Simulation summary

Sr4Mg3Al (No. 123) was studied in r2SCAN, where its Sr–Al nearest-neighbor distance equals 3.46 angstrom and its Sr–Mg nearest-neighbor distance equals 3.61 angstrom.
Within r2SCAN, CeNiAl (No. 189) is found to have a Ni–Al nearest-neighbor distance of 2.55 angstrom and a Ce–Ni nearest-neighbor distance of 2.87 angstrom.
Within r2SCAN, CaRhGe3 (Cmmm) is found to have a Rh–Ge nearest-neighbor distance of 2.39 angstrom, a distance between nearest germanium atoms of 2.45 angstrom and a Ca–Ge nearest-neighbor distance of 3.18 angstrom.
Within r2SCAN, Li2AgPaS4 (No. 10) is found to have a Li–S nearest-neighbor distance of 2.53 angstrom, a Pa–S nearest-neighbor distance of 2.56 angstrom and an Ag–S nearest-neighbor distance of 2.65 angstrom.
BiTiGeO6 (No. 163) was studied in r2SCAN, where its Ge–O nearest-neighbor distance equals 1.89 angstrom, its Ti–O nearest-neighbor distance equals 1.95 angstrom and its Bi–O nearest-neighbor distance equals 2.27 angstrom.
ordered CaMg0.5Zn1.5Al2 (No. 115) was studied in r2SCAN, where its Zn–Al nearest-neighbor distance equals 2.51 angstrom, its Mg–Al nearest-neighbor distance equals 2.73 angstrom and its Ca–Zn nearest-neighbor distance equals 3.16 angstrom.
C5H5BrCuIN2 (No. 14) was studied in r²SCAN+rVV10, where its N–H nearest-neighbor distance equals 1.01 angstrom, its C–H nearest-neighbor distance equals 1.08 angstrom, its C–N nearest-neighbor distance equals 1.35 angstrom, its distance between nearest carbon atoms equals 1.38 angstrom, its C–Br nearest-neighbor distance equals 1.90 angstrom and its Cu–N nearest-neighbor distance equals 2.03 angstrom.
Cs2Pt(CN)4Cl2 (C2/c) was studied in r2SCAN, where its C–N nearest-neighbor distance equals 1.16 angstrom, its Pt–C nearest-neighbor distance equals 2.00 angstrom, its Pt–Cl nearest-neighbor distance equals 2.36 angstrom and its Cs–N nearest-neighbor distance equals 3.14 angstrom.